Computed values

(001)-oriented polar orthorhombic Hf0.5Zr0.5O2 (space group Pca2_1) between short-circuited (110)-oriented molybdenum electrodes, 8 cation planes thick, ordered alloy, bcc Mo strained to fit the film, abrupt single-domain model, polarization counted from cubic fluorite, with 1/6 O removed for each outermost cation at its top interface, polarized toward the top interface by RPBE on r²SCAN+rVV10 geometries (remark: not checked against measurements) → out-of-plane electric field in the film (negative when opposite to the polarization) -0.7 MV/cm
porous carbon-doped oxide (SiCOH) with a methyl-to-silicon ratio of 2:3 (Si27C18O45H54 supercell), reaction Si-O + HBr → Si-Br + H-O of one molecule with one Si-O bond, scissile bond of 1.64 Å chosen to give a low-energy transition structure, attacked Si center bearing 3 O and 1 C, departing O 2-fold coordinated by Si with a bond angle of 133° by r²SCAN+rVV10 (remark: this method missed its lab check on reaction energies; the glass is a bond-switching model) → E(product) − E(empty glass) − E(free molecule) 0.10 eV
YF3(010), ligand transfer F* + SiHCl(CH3)2 → Cl* + SiHF(CH3)2, which hands Cl to a top Y atom (originally bonded to 8 F), 1.66 nm² cell by r²SCAN+rVV10 → ZPE correction to the activation energy from the adsorbed state 0.00 eV, ΔZPE of the transition state relative to the separated reactants 0.03 eV, ZPE contribution to the adsorption energy of the unreacted adsorbed state 0.03 eV, ZPE(separated products) − ZPE(separated reactants) 0.00 eV
polar orthorhombic (Pca21) Hf0.5Zr0.5O2 with Si on 6.25% of the cation sites, (111) film, ε_xx = ε_yy = -2%, single SQS cell (Hf15Zr15Si2O64) by LDA (remark: not checked against measurements) → mean high-frequency relative permittivity 5.23